Computed values

the aqueous cleavage of the Ge-Ge bond of GeH(OH)2-GeH3 (a cluster model of germanium) by water (helped by NH3) (3 further explicit waters, etchant at 1 mol/L, associative path) was studied in ωB97M-V/C-PCM//B3LYP-D4 (remark: this method missed its lab check), where its Gibbs energy of the reactant complex relative to the separated reactants (25 °C) equals 16.4 kJ/mol, its Gibbs energy of the first intermediate relative to the separated reactants (adduct, 25 °C) equals 50.9 kJ/mol, its Gibbs energy of the second transition state relative to the separated reactants (Ge-Ge breaks, 25 °C) equals 90.0 kJ/mol, its Gibbs energy of the second intermediate relative to the separated reactants (with the bond broken and a new group on the center, 25 °C) equals 86.5 kJ/mol, its Gibbs energy of the third transition state relative to the separated reactants (H transfer, 25 °C) equals 98.5 kJ/mol and its Gibbs energy of the product complex relative to the separated reactants (25 °C) equals 10.5 kJ/mol.
gaseous Ti(NCO)(NMe2)3 (name: tris(dimethylamido)(isocyanato)titanium) was studied in binary-encounter-Bethe (BEB) theory on G0W0 levels//ωB97X-D3(BJ) (remark: not checked against measurements), where its total electron-impact ionization cross section at 70 eV equals 34.5 Å², its total electron-impact ionization cross section at 100 eV equals 33.9 Å², its total electron-impact ionization cross section at 200 eV equals 27.3 Å², its total electron-impact ionization cross section at 500 eV equals 16.2 Å² and its total electron-impact ionization cross section at 1000 eV equals 9.86 Å².
Within B3LYP-D4/C-PCM, the second intermediate in the aqueous cleavage of the B-O bond of B(OH)2-OSi(OH)3 (a cluster model of borosilicate glass) by water (6 further explicit waters, in pure water, associative path; at this point: adduct) is found to have a B-O distance (bond to the leaving group) of 1.471 Å.
HF-induced Si–Si bond scission in the silicon model cluster SiH(SiH3)2–SiH3 in the aqueous phase (2 further explicit waters, etchant at 1 mol/L, direct path with no adduct) was studied in ωB97M-V/SMD//B3LYP-D4 (remark: this method missed its lab check), where its Gibbs energy of the reactant complex relative to the separated reactants (25 °C) equals 31.9 kJ/mol, its Gibbs energy of the transition state relative to the separated reactants (Si-F forms, Si-Si breaks and 3 H transfers, 25 °C) equals 134.6 kJ/mol and its Gibbs energy of the product complex relative to the separated reactants (25 °C) equals -41.7 kJ/mol.